Within HSE06-D3(BJ)//r²SCAN+rVV10, H2 adsorbed on amorphous HfO2 with 6.7 OH per nm² after the reaction O-H* + Ru(C6H6)(chd) → O-Ru(C6H6)(chd·H)* (slab cell with a surface area of 1.19 nm²) (remark: not checked against measurements; one patch of a glass that a learned potential made) is found to have an E_ads of the molecule (negative = bound) of -0.15 eV.